Computed values

HSE06 run on 4M-yttrium fluoroselenide, P_Se center (site 4 of 4), 1 in 16 (remark: doubtful: the run may have ended in a false, metastable or unconverged electronic or spin state) finished: calculated width of the largest electronic gap close to EF = 2.331 eV, calculated energy of the lowest unoccupied state relative to the highest occupied state = 0.000 eV
PBEsol run on NiPdGeSi (Pmn2_1) finished: min. optical phonon freq. at Γ (imag. as negative) = 100.4 cm⁻¹
GW (G₀W₀@r2SCAN) run on La2Zr2GeO9 (C2/m) finished: calculated width of the largest electronic gap close to EF = 6.031 eV, calculated energy of the lowest unoccupied state relative to the highest occupied state = 6.031 eV
LDA run on LiTlSe2 (I-42d), (110) surface, 10.5 Å film finished: ionisation energy = 5.9 eV
r2SCAN run on EuHgPb (P63mc), (10-10) surface, 4.3 Å film (remark: doubtful: it includes the strain energy of another functional's geometry) finished: surface energy per unit area = 0.8 J m⁻²
r2SCAN run on Mg3Rh2Cu (P4/mmm), (101) surface, 11.9 Å film finished: calculated band gap Eg = 0.0 eV
rVV10 run on MoReSn2S8 (P-6m2) finished: enthalpy of formation = -0.4 eV/atom
LDA run on Ba3Si2GeO9 (R-3m) finished: electron effective mass m* = 0.39 m_e
LDA run on Sn2Al3CoLa3 (P31m) finished: density of states N(E) averaged over approximately EF ± 0.4 eV = 0.557 states/eV per atom
PET-OMAD-S+D3(BJ) (machine-learned potential) run on KNa2Au3AsP (R3m) finished: enthalpy of formation = -0.4 eV/atom
r2SCAN run on Zn3S2Se (11-20) (P3m1), 5.8 Å film finished: calculated band gap Eg = 2.7 eV
MS-PBEl run on fluorite protactinium dioxide (110), 9.5 Å film (remark: doubtful: it includes the strain energy of another functional's geometry) finished: surface energy per unit area = 1.3 J m⁻²
HSE06 run on InAl3Ge4O14 (R-3m) finished: enthalpy of formation = -2.0 eV/atom
r2SCAN run on Al2IrSc, (001)-oriented slab, about 14 Å thick (on the ordered crystal's own axes), with Si for the outermost Al finished: density of states N(E) averaged over approximately EF ± 0.2 eV = 0.446 states/eV per atom
r2SCAN run on ReIr4 (I4/m) finished: volume = 14 Å³ per atom
HSE12 run on ZnEuSbF (101) (P4/nmm), 7.7 Å film finished: magnetic moment per atom = 1.8 μB per atom
r2SCAN run on Bi2Pd4Sr, (001)-oriented slab, about 11 Å thick (on the ordered crystal's own axes), with Sb for the outermost Bi finished: E_vac − EF = 3.9 eV
PBEsol run on Mg5Ag4Cu (P4/mmm), neutral Mg vacancy (site 1 of 3), 40-atom cell, from the pure elements finished: ΔEf = 1.6 eV
LDA run on HSbS2 (P-1) finished: calculated width of the largest electronic gap close to EF = 1.083 eV, calculated energy of the lowest unoccupied state relative to the highest occupied state = 1.083 eV
PBEsol run on PtFeSc2 (110) (P4/mmm), 6.7 Å film finished: magnetic moment per atom = 0.3 μB per atom
PBEsol run on MoNb14Ta (P4/mmm) finished: density of states N(E) averaged over approximately EF ± 0.4 eV = 1.333 states/eV per atom
PBEsol run on ZnAg2Sc (P4mm), neutral Ag_Sc center, 32-atom cell finished: density of states N(E) averaged over approximately EF ± 0.4 eV = 0.550 states/eV per atom
r2SCAN run on Ni3Ti (C2/m), Pt_Ni center (site 1 of 2), 1 in 27 finished: a = 8.790 Å, lattice constant b = 5.076 Å, unit-cell parameter c = 6.870 Å, average nearest-neighbor distance at the 12-coordinate dopant site = 2.584 Å, relative change in volume per atom = 1.360 %
PBEsol run on MgCdPbHgSe4 (I-4) (remark: doubtful: the cell and its end members may not have kept one structure) finished: mixing energy relative to MgCd2HgSe4 and MgPb2HgSe4 in the I-42m structure = 4.102 meV/atom
r2SCAN run on HfSc3O6 (P2_1/m) finished: average distance between Hf and its 8 nearest neighbours = 2.275 Å
MACE-MPA-0 (machine-learned potential) run on strontium orthosilicate (Sr2SiO4) (Fddd) finished: isotropic shear modulus μ (Hill approximation) = 35.03 GPa, E_Hill = 92.22 GPa, Poisson's ratio νH in the Hill approximation = 0.316, longitudinal wave velocity of the polycrystalline aggregate = 5.682 km s⁻¹, S-wave velocity of the polycrystalline material = 2.945 km s⁻¹, Debye temperature from elastic constants = 391.9 K
MACE-MPA-0 (machine-learned potential) run on SiC (P3m1), Li substituting for Si (site 5 of 5), 1 in 35 finished: substitution energy = 3.7 eV
PBEsol run on Al5NiCo2Ir2, (110)-oriented slab, about 8 Å thick ({101} on the underlying tetragonal axes) finished: E_vac − EF = 4.5 eV
PBEsol+SOC run on scheelite-type lutetium orthovanadate, Sr_V center, 1 in 8 finished: net magnetic moment of the simulation cell (spin only) = 2.988 μ_B, maximum atom-resolved spin moment = 0.384 μ_B, maximum absolute local orbital moment = 0.017 μ_B
PBEsol run on CrMn2GeN (100) (I4/mcm), 5.2 Å film finished: density of states N(E) averaged over approximately EF ± 0.2 eV = 0.872 states/eV per atom, spin polarization around the Fermi energy = 44.31 %, maximum atom-resolved spin moment = 2.598 μ_B
rMGGAC run on Mg4CsP2As (P4/mmm) finished: calculated width of the largest electronic gap close to EF = 1.960 eV, calculated energy of the lowest unoccupied state relative to the highest occupied state = 1.960 eV
r2SCAN run on CoCrV2 (110) (P4/mmm), 8.1 Å film (remark: doubtful) finished: density of states N(E) averaged over approximately EF ± 0.2 eV = 0.985 states/eV per atom, spin polarization around the Fermi energy = 2.16 %, maximum atom-resolved spin moment = 2.560 μ_B